Calculated properties

When Hg₅S₂Te₃ (space group I-4m2) is calculated with SCAN0, the calculated band gap E_g is 0.30 eV.

We ran PBEsol on V₂CuSe₄ (space group C2/m) and found that its average volume per atom is 17.1 Å3/atom.

We ran PET-OMat-S (machine-learned potential) on Ni₄CoHf (space group F-43m) and found that its Hill shear modulus is 89.10 GPa, its Hill-averaged Young's modulus is 230.2 GPa, its stiffness matrix element C11 is 285.3 GPa, its stiffness matrix element C12 is 133.4 GPa, its stiffness matrix element C44 is 99.11 GPa and its Poisson's ratio from the Hill-averaged bulk and shear moduli is 0.292.

When Lu3InC (space group Pm-3m) (+1.6% biaxial strain in the (110) plane) is calculated with PET-OMat-S (machine-learned potential), the average volume per atom is 22.4 Å3/atom.

When Mo₂Ag₃CuTe₈ (space group F222) (+2% (010) biaxial strain) is calculated with r2SCAN+rVV10, the average volume per atom is 31.8 Å3/atom.

When Cu3Ag3Sn2Bi2 (space group Pm) is calculated with r2SCAN, the ρ_calc is 9.630 g/cm^3, the ⟨d_NN⟩ is 2.722 Å, the cell length a is 5.462 Å, the unit-cell edge length b is 4.324 Å, the length of lattice vector c is 8.651 Å and the interaxial angle β in the conventional cell is 99.22 °.

We ran PET-OMat-S (machine-learned potential) on TaCo₂Si₂ (space group I4/mmm) and found that its Hill shear modulus is 92.97 GPa, its Hill-averaged Young's modulus is 242.4 GPa, its stiffness matrix element C11 is 303.5 GPa, its stiffness matrix element C12 is 159.8 GPa, its stiffness matrix element C13 is 147.2 GPa and its stiffness matrix element C33 is 339.7 GPa.

We ran r2SCAN on γ-Nb₄N₃ (-0.75% strain applied along the [110] axis) and found that its calculated band gap E_g is 0.00 eV. Measurements on unstrained NbN0.75 (alloy) find a band gap of 0 eV (metallic, no gap).

When IrCo₃Ti₄P₄ (space group P-43m) (at the lattice parameters of Ti₄Co₃IrAs₄) is calculated with r2SCAN, the median of the energy distribution of optical transitions is 3.345 eV.

We ran r2SCAN on Pd7Cu2 (space group C2/m) and found that its average volume per atom is 14.2 Å3/atom.

When YbScRh2Te2 (space group P-4m2) (-1% biaxial strain in the (001) plane) is calculated with r2SCAN (remark: doubtful: two programs disagree under PBEsol), the density of electronic states g(E) within roughly 0.2 eV on either side of the Fermi level is 0.523 states/eV per atom and the E_strain is 2.652 meV/atom.

When ZnCu₂GeTe₄ (space group Fmm2) is calculated with SCAN+rVV10 (remark: doubtful: it includes the strain energy of another functional's geometry), the energy difference ΔE with respect to the I-4 ordered configuration is 2.346 meV/atom.